First-principles data

Task: estimate the HSE06 result for andalusite (Al2SiO5).
Answer: computed band gap E_g 6.9 eV
In experiments on it, the band gap is 9.2 eV (andalusite, 300 K, normal-incidence specular reflectance).

Q: What does HSE06 give for tetragonal GeSiSe4 (I-4, no. 82)?
A: The computed band gap E_g is 3.0 eV.